Relaxed structures from a DFT study of the etch step (*Ge)(*Si)(*SiCl)GeCl + H(g) → (*Ge)(*Si)GeHCl + *SiCl• (H• breaking the Ge-Si dimer bond, from the Ge side) on Si0.5Ge0.5(100)-(2×1), with one Cl on each dimer atom

They can include metastable forms, forms that only their symmetry keeps from distorting, and reference structures, such as a clean host or a free molecule. Many lattices were held, and may come from another functional. Learned potentials proposed many of the starting structures, and made any amorphous part.

A slab (8 Cl, 28 Ge, 17 H and 28 Si atoms, net moment 1 μB), relaxed in r2SCAN+rVV10 with the first 32 atoms held:
81
Lattice="11.0667 0 0 0 11.0667 0 0 0 25" pbc="T T F"
H 3.596 0.844 6.008
H 9.13 0.837 6.005
H 4.705 1.918 6.013
H 10.255 1.961 6.027
H 0.814 3.578 6.035
H 6.37 3.603 6.013
H 1.926 4.693 6.019
H 7.489 4.716 6.039
H 9.122 6.337 6.039
H 3.593 6.367 6
H 4.722 7.495 6.027
H 10.248 7.492 6.04
H 0.82 9.111 6.042
H 6.348 9.117 6.04
H 1.931 10.231 6.012
H 7.464 10.232 6.009
Ge 2.767 0 6.954
Ge 8.3 0 6.954
Si 0 2.767 6.954
Ge 5.533 2.767 6.954
Ge 2.767 5.533 6.954
Si 8.3 5.533 6.954
Si 0 8.3 6.954
Si 5.533 8.3 6.954
Si 1.383 1.383 8.337
Ge 6.917 1.383 8.337
Si 4.15 4.15 8.337
Ge 9.683 4.15 8.337
Si 1.383 6.917 8.337
Si 6.917 6.917 8.337
Ge 4.15 9.683 8.337
Ge 9.683 9.683 8.337
Si 2.729 2.781 9.669
Si 0.042 5.522 9.693
Ge 5.532 5.537 9.73
Ge 2.756 8.277 9.739
Si 8.286 8.292 9.682
Si 5.539 11.056 9.707
Ge 11.059 0.052 9.767
Ge 8.322 2.751 9.788
Ge 4.099 1.355 11.033
Ge 9.695 6.913 11.036
Si 1.338 4.099 11.073
Si 6.933 4.17 11.085
Si 1.401 9.705 11.058
Ge 6.928 9.682 11.107
Si 9.701 1.41 11.234
Ge 4.154 6.923 11.23
Ge 5.528 2.77 12.397
Si 8.28 5.554 12.398
Ge 0.04 8.357 12.437
Si 2.738 11.005 12.434
Ge 2.662 5.457 12.536
Ge 8.305 0.012 12.622
Si 0.013 2.788 12.567
Si 5.574 8.358 12.575
Si 1.417 1.321 13.813
Si 6.956 6.897 13.821
Ge 4.154 4.108 13.91
Ge 9.622 4.236 13.921
Si 9.739 9.642 13.905
Si 4.143 9.727 13.859
Ge 6.818 1.437 13.999
Ge 1.33 6.927 13.956
Ge 3.249 2.182 15.127
Si 5.929 5.197 15.065
Ge 8.803 7.785 15.109
Ge 3.203 7.939 15.099
Si 4.985 0.428 15.158
Ge 7.644 3.436 15.182
Si 10.552 6.044 15.188
Si 0.047 11.047 15.167
Cl 9.928 1.214 16.29
Cl 1.165 10.006 16.55
H 3.197 8.007 16.628
Cl 5.426 5.762 16.975
Cl 11.023 5.567 17.122
Cl 8.251 8.367 17.128
Cl 5.408 10.946 17.087
Cl 2.629 2.663 17.151
Cl 7.849 3.263 17.346

A slab (8 Cl, 28 Ge, 17 H and 28 Si atoms, net moment 1 μB), relaxed in r2SCAN+rVV10 with the first 32 atoms held:
81
Lattice="11.0667 0 0 0 11.0667 0 0 0 25" pbc="T T F"
H 3.596 0.844 6.008
H 9.13 0.837 6.005
H 4.705 1.918 6.013
H 10.255 1.961 6.027
H 0.814 3.578 6.035
H 6.37 3.603 6.013
H 1.926 4.693 6.019
H 7.489 4.716 6.039
H 9.122 6.337 6.039
H 3.593 6.367 6
H 4.722 7.495 6.027
H 10.248 7.492 6.04
H 0.82 9.111 6.042
H 6.348 9.117 6.04
H 1.931 10.231 6.012
H 7.464 10.232 6.009
Ge 2.767 0 6.954
Ge 8.3 0 6.954
Si 0 2.767 6.954
Ge 5.533 2.767 6.954
Ge 2.767 5.533 6.954
Si 8.3 5.533 6.954
Si 0 8.3 6.954
Si 5.533 8.3 6.954
Si 1.383 1.383 8.337
Ge 6.917 1.383 8.337
Si 4.15 4.15 8.337
Ge 9.683 4.15 8.337
Si 1.383 6.917 8.337
Si 6.917 6.917 8.337
Ge 4.15 9.683 8.337
Ge 9.683 9.683 8.337
Si 2.724 2.805 9.668
Si 0.051 5.512 9.701
Ge 5.54 5.53 9.721
Ge 2.755 8.28 9.741
Si 8.257 8.298 9.683
Si 5.546 11.047 9.716
Ge 0.003 0.043 9.762
Ge 8.332 2.743 9.788
Ge 4.112 1.383 10.995
Ge 9.66 6.895 10.993
Si 1.366 4.121 11.123
Si 6.939 4.164 11.075
Si 1.402 9.702 11.069
Si 9.718 1.399 11.226
Ge 4.167 6.921 11.215
Ge 6.906 9.662 11.164
Ge 5.537 2.771 12.383
Si 8.279 5.54 12.388
Ge 11.053 8.32 12.374
Si 2.769 11.053 12.388
Si 0.039 2.761 12.572
Ge 2.731 5.487 12.595
Si 5.54 8.304 12.642
Ge 8.343 11.055 12.625
Si 1.432 1.29 13.837
Ge 6.834 1.405 13.942
Ge 9.657 4.223 13.876
Si 6.969 6.844 13.862
Ge 1.296 6.958 13.924
Si 9.776 9.625 13.913
Si 4.105 9.764 13.855
Ge 4.217 4.098 13.953
Si 5.012 0.434 15.143
Ge 3.269 2.175 15.13
Ge 7.763 3.318 15.148
Si 6.042 5.093 15.14
Ge 8.817 7.773 15.107
Ge 2.252 8.872 15.098
Si 0.484 10.601 15.095
Si 10.555 6.029 15.166
Cl 11.06 0.051 17.013
Cl 11.026 5.531 17.089
Cl 5.571 5.614 17.06
Cl 8.263 8.31 17.135
Cl 2.769 8.363 17.137
Cl 5.491 10.98 17.06
Cl 2.713 2.669 17.168
Cl 8.276 2.836 17.198
H 2.686 11.01 18.833

A slab (8 Cl, 28 Ge, 17 H and 28 Si atoms, net moment 1 μB), relaxed in r2SCAN+rVV10 with the first 32 atoms held:
81
Lattice="11.0667 0 0 0 11.0667 0 0 0 25" pbc="T T F"
H 3.596 0.844 6.008
H 9.13 0.837 6.005
H 4.705 1.918 6.013
H 10.255 1.961 6.027
H 0.814 3.578 6.035
H 6.37 3.603 6.013
H 1.926 4.693 6.019
H 7.489 4.716 6.039
H 9.122 6.337 6.039
H 3.593 6.367 6
H 4.722 7.495 6.027
H 10.248 7.492 6.04
H 0.82 9.111 6.042
H 6.348 9.117 6.04
H 1.931 10.231 6.012
H 7.464 10.232 6.009
Ge 2.767 0 6.954
Ge 8.3 0 6.954
Si 0 2.767 6.954
Ge 5.533 2.767 6.954
Ge 2.767 5.533 6.954
Si 8.3 5.533 6.954
Si 0 8.3 6.954
Si 5.533 8.3 6.954
Si 1.383 1.383 8.337
Ge 6.917 1.383 8.337
Si 4.15 4.15 8.337
Ge 9.683 4.15 8.337
Si 1.383 6.917 8.337
Si 6.917 6.917 8.337
Ge 4.15 9.683 8.337
Ge 9.683 9.683 8.337
Si 2.724 2.805 9.669
Si 0.051 5.512 9.7
Ge 5.539 5.531 9.723
Ge 2.753 8.281 9.74
Si 8.257 8.299 9.684
Si 5.545 11.048 9.716
Ge 0.003 0.044 9.762
Ge 8.33 2.744 9.786
Ge 4.112 1.384 10.997
Ge 9.661 6.895 10.992
Si 1.365 4.123 11.123
Si 6.939 4.164 11.075
Si 1.403 9.704 11.069
Si 9.716 1.402 11.224
Ge 4.164 6.923 11.216
Ge 6.904 9.663 11.164
Ge 5.538 2.773 12.384
Si 8.279 5.541 12.387
Ge 11.053 8.322 12.372
Si 2.769 11.054 12.39
Si 0.036 2.764 12.572
Ge 2.726 5.491 12.596
Si 5.536 8.306 12.643
Ge 8.339 11.06 12.624
Si 1.432 1.294 13.835
Ge 6.833 1.41 13.946
Ge 4.216 4.1 13.949
Ge 9.654 4.225 13.877
Si 6.968 6.846 13.86
Ge 1.293 6.962 13.928
Si 9.775 9.627 13.908
Si 4.102 9.766 13.862
Si 5.01 0.439 15.148
Ge 3.265 2.182 15.129
Si 6.038 5.098 15.14
Ge 8.814 7.778 15.103
Ge 2.247 8.876 15.108
Si 0.478 10.608 15.092
Ge 7.761 3.323 15.152
Si 10.55 6.032 15.166
Cl 11.029 0.075 16.999
Cl 11.013 5.536 17.092
Cl 5.56 5.634 17.054
Cl 8.258 8.317 17.129
Cl 2.751 8.367 17.149
Cl 5.496 10.987 17.064
Cl 2.7 2.699 17.157
Cl 8.273 2.846 17.203
H 2.665 11.047 18.685

A slab (8 Cl, 28 Ge, 17 H and 28 Si atoms, net moment 1 μB), relaxed in r2SCAN+rVV10 with the first 32 atoms held:
81
Lattice="11.0667 0 0 0 11.0667 0 0 0 27.5" pbc="T T F"
H 3.596 0.844 6.008
H 9.13 0.837 6.006
H 4.704 1.918 6.013
H 10.255 1.961 6.027
H 0.814 3.578 6.035
H 6.37 3.603 6.013
H 1.926 4.693 6.019
H 7.489 4.716 6.039
H 9.122 6.337 6.039
H 3.593 6.368 6
H 4.722 7.494 6.027
H 10.248 7.492 6.04
H 0.82 9.111 6.042
H 6.348 9.117 6.04
H 1.931 10.231 6.012
H 7.464 10.232 6.009
Ge 2.767 0 6.954
Ge 8.3 0 6.954
Si 0 2.767 6.954
Ge 5.533 2.767 6.954
Ge 2.767 5.533 6.954
Si 8.3 5.533 6.954
Si 0 8.3 6.954
Si 5.533 8.3 6.954
Si 1.383 1.383 8.337
Ge 6.917 1.383 8.337
Si 4.15 4.15 8.337
Ge 9.683 4.15 8.337
Si 1.383 6.917 8.337
Si 6.917 6.917 8.337
Ge 4.15 9.683 8.337
Ge 9.683 9.683 8.337
Si 2.729 2.793 9.668
Si 0.046 5.525 9.693
Ge 5.54 5.529 9.722
Ge 2.757 8.277 9.74
Si 8.272 8.291 9.682
Si 5.533 11.054 9.708
Ge 11.064 0.048 9.762
Ge 8.333 2.742 9.788
Ge 4.099 1.365 11.024
Ge 9.681 6.909 11.023
Si 1.359 4.124 11.085
Si 6.94 4.163 11.078
Si 1.4 9.703 11.058
Ge 6.906 9.667 11.12
Si 9.715 1.402 11.233
Ge 4.165 6.915 11.218
Ge 5.535 2.77 12.391
Si 8.283 5.542 12.394
Ge 0.016 8.352 12.412
Si 2.736 11.025 12.418
Si 0.044 2.789 12.55
Ge 2.712 5.464 12.568
Si 5.565 8.318 12.604
Ge 8.314 11.05 12.605
Si 1.416 1.32 13.821
Si 4.13 9.751 13.84
Ge 9.662 4.228 13.885
Ge 1.308 6.94 13.922
Si 6.97 6.858 13.855
Si 9.747 9.642 13.904
Ge 6.833 1.405 13.954
Ge 4.201 4.096 13.951
Si 5.008 0.426 15.148
Ge 3.26 2.167 15.131
Ge 7.751 3.335 15.149
Si 6.036 5.1 15.116
Ge 8.817 7.781 15.11
Si 0.215 10.878 15.107
Si 10.56 6.037 15.175
Ge 2.929 8.208 15.212
H 3.918 7.244 15.878
Cl 10.47 0.654 16.781
Cl 1.994 9.185 16.936
Cl 11.057 5.539 17.094
Cl 5.627 5.567 17.073
Cl 8.275 8.324 17.14
Cl 5.481 10.926 17.057
Cl 2.692 2.635 17.171
Cl 8.111 3.007 17.262

A slab (8 Cl, 28 Ge, 17 H and 28 Si atoms, net moment 1 μB), relaxed in r2SCAN+rVV10 with the first 32 atoms held:
81
Lattice="11.0667 0 0 0 11.0667 0 0 0 27.5" pbc="T T F"
H 3.596 0.844 6.008
H 9.13 0.837 6.005
H 4.705 1.918 6.013
H 10.255 1.961 6.027
H 0.814 3.578 6.035
H 6.37 3.603 6.013
H 1.926 4.693 6.019
H 7.489 4.716 6.039
H 9.122 6.337 6.039
H 3.593 6.367 6
H 4.722 7.495 6.027
H 10.248 7.492 6.04
H 0.82 9.111 6.042
H 6.348 9.117 6.04
H 1.931 10.231 6.012
H 7.464 10.232 6.009
Ge 2.767 0 6.954
Ge 8.3 0 6.954
Si 0 2.767 6.954
Ge 5.533 2.767 6.954
Ge 2.767 5.533 6.954
Si 8.3 5.533 6.954
Si 0 8.3 6.954
Si 5.533 8.3 6.954
Si 1.383 1.383 8.337
Ge 6.917 1.383 8.337
Si 4.15 4.15 8.337
Ge 9.683 4.15 8.337
Si 1.383 6.917 8.337
Si 6.917 6.917 8.337
Ge 4.15 9.683 8.337
Ge 9.683 9.683 8.337
Si 2.728 2.782 9.667
Si 0.04 5.523 9.692
Ge 5.53 5.538 9.727
Ge 2.755 8.279 9.739
Si 8.283 8.294 9.68
Si 5.538 11.057 9.706
Ge 11.06 0.051 9.766
Ge 8.322 2.751 9.787
Ge 4.097 1.354 11.029
Ge 9.691 6.914 11.033
Si 1.337 4.1 11.07
Si 6.931 4.17 11.081
Si 1.4 9.705 11.058
Ge 6.926 9.683 11.108
Si 9.701 1.41 11.23
Ge 4.153 6.923 11.228
Ge 5.525 2.771 12.391
Si 8.277 5.554 12.394
Ge 0.038 8.356 12.434
Si 2.737 11.006 12.432
Ge 2.66 5.458 12.534
Ge 8.306 0.013 12.619
Si 0.012 2.788 12.562
Si 5.57 8.36 12.575
Si 1.414 1.321 13.809
Si 6.951 6.897 13.817
Ge 4.151 4.107 13.904
Ge 9.618 4.234 13.916
Si 9.738 9.641 13.901
Si 4.139 9.729 13.859
Ge 6.815 1.438 13.992
Ge 1.322 6.923 13.952
Ge 3.244 2.184 15.121
Si 5.926 5.195 15.058
Ge 8.797 7.785 15.103
Ge 3.179 7.952 15.1
Si 4.982 0.432 15.154
Ge 7.64 3.436 15.177
Si 10.544 6.043 15.183
Si 0.043 11.049 15.164
Cl 9.919 1.217 16.278
H 3.178 8.015 16.629
Cl 1.156 10.021 16.559
Cl 5.418 5.763 16.967
Cl 2.623 2.672 17.145
Cl 11.014 5.572 17.118
Cl 8.248 8.37 17.122
Cl 5.408 10.954 17.083
Cl 7.85 3.269 17.341

A slab (8 Cl, 28 Ge, 17 H and 28 Si atoms, net moment 1 μB), relaxed in r2SCAN+rVV10 with the first 32 atoms held:
81
Lattice="11.0667 0 0 0 11.0667 0 0 0 27.5" pbc="T T F"
H 3.596 0.844 6.008
H 9.13 0.837 6.005
H 4.705 1.918 6.013
H 10.255 1.961 6.027
H 0.814 3.578 6.035
H 6.37 3.603 6.013
H 1.926 4.693 6.019
H 7.489 4.716 6.039
H 9.122 6.337 6.039
H 3.593 6.367 6
H 4.722 7.495 6.027
H 10.248 7.492 6.04
H 0.82 9.111 6.042
H 6.348 9.117 6.04
H 1.931 10.231 6.012
H 7.464 10.232 6.009
Ge 2.767 0 6.954
Ge 8.3 0 6.954
Si 0 2.767 6.954
Ge 5.533 2.767 6.954
Ge 2.767 5.533 6.954
Si 8.3 5.533 6.954
Si 0 8.3 6.954
Si 5.533 8.3 6.954
Si 1.383 1.383 8.337
Ge 6.917 1.383 8.337
Si 4.15 4.15 8.337
Ge 9.683 4.15 8.337
Si 1.383 6.917 8.337
Si 6.917 6.917 8.337
Ge 4.15 9.683 8.337
Ge 9.683 9.683 8.337
Si 2.723 2.795 9.664
Si 0.041 5.522 9.695
Ge 5.534 5.535 9.723
Ge 2.753 8.281 9.739
Si 8.268 8.299 9.679
Si 5.54 11.056 9.709
Ge 0 0.046 9.768
Ge 8.329 2.746 9.788
Ge 4.098 1.371 11.009
Ge 9.671 6.911 11.011
Si 1.34 4.106 11.09
Si 6.934 4.167 11.075
Si 1.403 9.699 11.07
Ge 6.924 9.688 11.132
Si 9.71 1.404 11.233
Ge 4.158 6.925 11.218
Ge 5.533 2.767 12.382
Si 8.281 5.544 12.387
Ge 0.006 8.338 12.408
Si 2.755 11.029 12.412
Ge 2.702 5.456 12.546
Ge 8.331 0.003 12.637
Si 0.026 2.771 12.577
Si 5.569 8.331 12.591
Si 1.42 1.29 13.83
Si 6.967 6.88 13.822
Si 4.166 9.77 13.837
Ge 4.178 4.097 13.914
Ge 9.626 4.223 13.907
Ge 1.289 6.901 13.915
Si 9.777 9.642 13.925
Ge 6.835 1.441 13.977
Ge 3.25 2.18 15.118
Si 5.953 5.179 15.07
Ge 8.804 7.789 15.103
Ge 2.47 8.657 15.077
Si 5.011 0.455 15.153
Ge 7.66 3.424 15.174
Si 10.532 6.032 15.177
Si 0.087 11.018 15.236
Cl 9.91 1.22 16.285
H 0.862 10.321 16.293
Cl 5.429 5.758 16.956
Cl 2.636 2.633 17.15
Cl 11.006 5.545 17.103
Cl 2.963 8.192 17.125
Cl 8.264 8.346 17.129
Cl 5.48 11.009 17.075
Cl 7.846 3.27 17.338
